| Compound | Case | Functional | Remark | Result |
|---|---|---|---|---|
| SiO2-covered Si(110) capped with HfO2 | Si dangling bond (backed by three Si, a centre of the Pb family) near the interface, 0.9 Å into the Si from interface 1, the upper (110) face of Si against SiO2, total charge 0, reaction: Si• + H2 → Si-H + H | r2SCAN+rVV10 | one path at one site in one model; the released atom ends up bonded, not free; the same calculation in HSE06 missed its lab check | IS energy referenced to the separated reactants, neutral dangling bond and gas-phase H2 0.29 eV; relative energy of the transition state (zero: separated neutral dangling bond and H2 gas molecule) 1.62 eV; energy of the final state with respect to the neutral dangling bond plus free H2 0.71 eV; reaction energy from isolated reactants to isolated products 1.63 eV |
| an N dangling bond (backed by two Si) near the interface of Si3N4 on Si(001) | 0.4 Å into the Si from interface 1, total charge 0, reaction: N• + H2 → N-H + H | r2SCAN+rVV10 | one path at one site in one model; the released atom ends up bonded, not free; the reactants have a lower arrangement; not checked against measurements | IS energy referenced to the separated reactants, neutral dangling bond and gas-phase H2 0.66 eV |
| dangling bond on an N atom bonded to three Ga, near SiO2/polar-Al0.25Ga0.75N interfaces | 1.0 Å into the Al0.25Ga0.75N from interface 2, the N face, (000-1), of Al0.25Ga0.75N against SiO2, total charge 0, reaction: N• + H2 → N-H + H | HISS | one path at one site in one model; not checked against measurements | IS energy referenced to the separated reactants, neutral dangling bond and gas-phase H2 0.75 eV; relative energy of the transition state (zero: separated neutral dangling bond and H2 gas molecule) 1.29 eV; energy of the final state with respect to the neutral dangling bond plus free H2 0.18 eV; reaction energy from isolated reactants to isolated products -0.15 eV |
| N dangling bond (backed by two Si) near the interface of Si3N4 on the polar faces of GaN | 5.5 Å into the amorphous Si3N4 from interface 1, the Ga face, (0001), of GaN against Si3N4, total charge 0, reaction: N• + H2 → N-H + H | RPBE | one path at one site in one model; the released atom ends up bonded, not free; the start is hardly a minimum; not checked against measurements | IS energy referenced to the separated reactants, neutral dangling bond and gas-phase H2 1.47 eV |
| dangling bond on a germanium atom with two Ge and one O nearest neighbors, in the vicinity of the HfO2/Ge(001) interface | 0.4 Å into the Ge from interface 2, the lower (001) face of Ge against HfO2, total charge 0, reaction: Ge• + H2 → Ge-H + H | DFT (r2SCAN) | one path at one site in one model; the released atom ends up bonded, not free; the start is hardly a minimum; not checked against measurements | IS energy referenced to the separated reactants, neutral dangling bond and gas-phase H2 0.79 eV |
| Ga dangling bond back-bonded to three N atoms near the SiO2/GaN(1-100) interface | 0.7 Å into the GaN from interface 1, total charge 0, reaction: Ga• + H2 → Ga-H + H | DFT (r2SCAN) | one path at one site in one model; not checked against measurements | IS energy referenced to the separated reactants, neutral dangling bond and gas-phase H2 0.40 eV; reaction energy from isolated reactants to isolated products 1.31 eV |
| near-interface N-Ga3 dangling bond for Al$_{2}$O$_{3}$ on GaN(0001) | 1.0 Å into the GaN from interface 2, the N face, (000-1), of GaN against Al2O3, total charge 0, reaction: N• + H2 → N-H + H | RPBE | one path at one site in one model; the start is hardly a minimum; not checked against measurements | IS energy referenced to the separated reactants, neutral dangling bond and gas-phase H2 0.90 eV |
| N dangling bond (backed by two Si) near the interface of Si3N4 on the polar faces of Al0.25Ga0.75N | 3.3 Å into the amorphous Si3N4 from interface 1, the metal face, (0001), of Al0.25Ga0.75N against Si3N4, total charge 0, reaction: N• + H2 → N-H + H | r2SCAN+rVV10 | one path at one site in one model; not checked against measurements | IS energy referenced to the separated reactants, neutral dangling bond and gas-phase H2 0.34 eV; relative energy of the transition state (zero: separated neutral dangling bond and H2 gas molecule) 0.52 eV; energy of the final state with respect to the neutral dangling bond plus free H2 -0.19 eV; reaction energy from isolated reactants to isolated products -0.09 eV |
| near-interface N-Ga3 dangling bond for Al$_{2}$SiO$_{5}$ on GaN(0001) | 1.1 Å into the GaN from interface 2, the N face, (000-1), of GaN against Al2SiO5, total charge 0, reaction: among the atoms of N• + H2, a step that breaks N-H and forms N-H | hybrid DFT (HSE06) | one path at one site in one model; the dangling bond's spin starts on another atom; not checked against measurements | IS energy referenced to the separated reactants, neutral dangling bond and gas-phase H2 0.20 eV; energy of the final state with respect to the neutral dangling bond plus free H2 0.20 eV; reaction energy from isolated reactants to isolated products -0.33 eV |
| Ge DB (Si3≡Ge•) near the relaxed-Si0.75Ge0.25(001)/SiO2 interface | 0.5 Å into the Si0.75Ge0.25 from interface 2, total charge 0, reaction: Ge• + H2 → Ge-H + H | LC-ωPBE | one path at one site in one model; the released atom ends up bonded, not free; the reactants have a lower arrangement; the same calculation in HSE06 missed its lab check | IS energy referenced to the separated reactants, neutral dangling bond and gas-phase H2 0.84 eV |
| Si dangling bond back-bonded to two Si and one O near the interface of the Hf0.5Zr0.5O2/SiO2/Si(001) stack | 0.5 Å into the Si from interface 4, the lower (001) face of Si against SiO2, total charge 0, reaction: Si• + H2 → Si-H + H | RPBE | one path at one site in one model; the released atom ends up bonded, not free; the same calculation in HSE06 missed its lab check | IS energy referenced to the separated reactants, neutral dangling bond and gas-phase H2 0.08 eV; relative energy of the transition state (zero: separated neutral dangling bond and H2 gas molecule) 1.22 eV; energy of the final state with respect to the neutral dangling bond plus free H2 -0.04 eV; reaction energy from isolated reactants to isolated products 1.09 eV |
| Si DB with N_2O backbonding near the Si2N2O/Si(001) interface | 3.5 Å into the amorphous Si2N2O from interface 1, total charge 0, reaction: Si• + H2 → Si-H + H | LC-ωPBE | one path at one site in one model; not checked against measurements | IS energy referenced to the separated reactants, neutral dangling bond and gas-phase H2 0.66 eV; relative energy of the transition state (zero: separated neutral dangling bond and H2 gas molecule) 0.91 eV; energy of the final state with respect to the neutral dangling bond plus free H2 0.73 eV; reaction energy from isolated reactants to isolated products 0.39 eV |
| Si DB with N_2O backbonding near the Si4O5N2/Si(001) interface | 1.9 Å into the amorphous Si4O5N2 from interface 1, total charge 0, reaction: Si• + H2 → Si-H + H | LC-ωPBE | one path at one site in one model; not checked against measurements | IS energy referenced to the separated reactants, neutral dangling bond and gas-phase H2 0.01 eV; relative energy of the transition state (zero: separated neutral dangling bond and H2 gas molecule) 0.65 eV; energy of the final state with respect to the neutral dangling bond plus free H2 0.37 eV; reaction energy from isolated reactants to isolated products 0.36 eV |
| undercoordinated Si atom with three O neighbours near the interface in model 2 of SiO2 on Si(110) | 3.5 Å into the amorphous SiO2 from interface 1, total charge 0, reaction: Si• + H2 → Si-H + H | r2SCAN+rVV10 | one path at one site in one model; the same calculation in HSE06 missed its lab check | IS energy referenced to the separated reactants, neutral dangling bond and gas-phase H2 -0.04 eV; relative energy of the transition state (zero: separated neutral dangling bond and H2 gas molecule) 0.60 eV; energy of the final state with respect to the neutral dangling bond plus free H2 0.40 eV; reaction energy from isolated reactants to isolated products 0.54 eV |
| Ge dangling bond backed by two Si and one Ge near the interface of SiO2 on relaxed Si0.25Ge0.75(001) | 0.9 Å into the Si0.25Ge0.75 from interface 1, total charge 0, reaction: Ge• + H2 → Ge-H + H | hybrid DFT (HSE06) | one path at one site in one model; the released atom ends up bonded, not free; this method missed its lab check | IS energy referenced to the separated reactants, neutral dangling bond and gas-phase H2 0.05 eV; relative energy of the transition state (zero: separated neutral dangling bond and H2 gas molecule) 0.80 eV; reaction energy from isolated reactants to isolated products 1.28 eV |
| dangling bond on a germanium atom with two Ge and one O nearest neighbors, in the vicinity of the SiO2/Ge(001) interface | 0.6 Å into the Ge from interface 1, total charge 0, reaction: Ge• + H2 → Ge-H + H | DFT (r2SCAN) | one path at one site in one model; the released atom ends up bonded, not free; not checked against measurements | IS energy referenced to the separated reactants, neutral dangling bond and gas-phase H2 0.12 eV; relative energy of the transition state (zero: separated neutral dangling bond and H2 gas molecule) 0.94 eV; reaction energy from isolated reactants to isolated products 1.51 eV |
| a C dangling bond (backed by three Si) near the interface of nitrided SiO2 on 4H-SiC(11-20) | 0.7 Å into the 4H-SiC from interface 2, total charge 0, reaction: C• + H2 → C-H + H | r2SCAN+rVV10 | one path at one site in one model; the same calculation in HSE06 missed its lab check | IS energy referenced to the separated reactants, neutral dangling bond and gas-phase H2 -0.11 eV; relative energy of the transition state (zero: separated neutral dangling bond and H2 gas molecule) 0.46 eV; energy of the final state with respect to the neutral dangling bond plus free H2 0.04 eV; reaction energy from isolated reactants to isolated products 0.21 eV |
| undercoordinated Ge site (one dangling bond, three bonds to Ge) near the interface of a nitrided GeO2 film with its Ge(001) substrate | 0.9 Å into the Ge from interface 2, total charge 0, reaction: Ge• + H2 → Ge-H + H | LC-ωPBE | one path at one site in one model; the released atom ends up bonded, not free; not checked against measurements | IS energy referenced to the separated reactants, neutral dangling bond and gas-phase H2 0.05 eV; relative energy of the transition state (zero: separated neutral dangling bond and H2 gas molecule) 1.52 eV; energy of the final state with respect to the neutral dangling bond plus free H2 0.74 eV; reaction energy from isolated reactants to isolated products 1.38 eV |
| Si dangling bond backed by two Si and one Ge near the interface of the HfO2/SiO2 stack on Si0.75Ge0.25(001) strained to Si | 0.4 Å into the Si0.75Ge0.25 from interface 1, the upper (001) face of Si0.75Ge0.25 against SiO2, total charge 0, reaction: Si• + H2 → Si-H + H | hybrid DFT (HSE06) | one path at one site in one model; the released atom ends up bonded, not free; this method missed its lab check | IS energy referenced to the separated reactants, neutral dangling bond and gas-phase H2 -0.21 eV; relative energy of the transition state (zero: separated neutral dangling bond and H2 gas molecule) 1.16 eV; reaction energy from isolated reactants to isolated products 1.07 eV |
| Ge dangling bond backed by two Si and one Ge near the interface of SiO2 on relaxed Si0.5Ge0.5(001) | 0.5 Å into the Si0.5Ge0.5 from interface 2, total charge 0, reaction: Ge• + H2 → Ge-H + H | r2SCAN+rVV10 | one path at one site in one model; the released atom ends up bonded, not free; the same calculation in HSE06 missed its lab check | IS energy referenced to the separated reactants, neutral dangling bond and gas-phase H2 -0.11 eV; reaction energy from isolated reactants to isolated products 1.45 eV |